DFT results

1. GeIn2O7Si (No. 8): r²SCAN calculated widest gap near the Fermi level 2.861 eV, calculated gap between filled and empty levels 2.861 eV
2. epsilon-HfH2 (I4/mmm), (100) surface, 8.7 Å film: optB88-vdW density of states within about 0.2 eV of the Fermi level 0.366 states/eV per atom
3. chalcopyrite As2CdSi: r²SCAN shear modulus (Hill average) 34.79 GPa, Young's modulus (Hill average) 89.28 GPa, elastic constant C11 105.1 GPa, elastic constant C12 49.52 GPa, elastic constant C13 54.94 GPa, elastic constant C33 89.02 GPa
4. (101) As2Fe2K surface (No. 139), d_slab = 3.6 Å: GGA-PBE mean distance to the nearest neighbour 2.541 Å, distance between the film's outermost nuclei 2.644 Å, shortest distance between two atoms 2.330 Å
5. HfWO4 (Pc): GGA-PBE volume 11.2 Å³/atom
6. S4SnTi (No. 12), free-standing 2D crystal, 1-layer: PBE+D3(BJ) cleavage energy 0.39 J/m2
7. C4SnZr3 (No. 215): GGA-PBEsol calculated band gap 0.31 eV
8. Zr (Fm-3m): GGA-PBEsol lattice constant a 4.464 Å, density 6.811 g/cm³, mean distance to the nearest neighbour 3.157 Å, shortest distance between two atoms 3.157 Å [measured: Zr (P63/mmc): density = 6.44 g/cm³ (298 K)]
9. Cd3SSeTe (Imm2): Stillinger-Weber (force field) lowest optical phonon at the zone centre (negative if imaginary) 74.23 cm⁻¹
10. As8Ni3Pt (No. 148): GGA-PBEsol formation energy -0.35 eV/atom
11. Zn3SeTe2 (P3m1), Ga substituting for Zn (site 5 of 6), 5.56% Ga: GGA-PBEsol (remark: doubtful) net spin moment of the cell 0.375 μB, largest spin moment on one atom 0.086 μB
12. WTaS4 (P-6m2), Br substituting for S (next to 3 Ta), 1 in 16: vdW-DF-cx density of states within about 0.4 eV of the Fermi level 0.245 states/eV per atom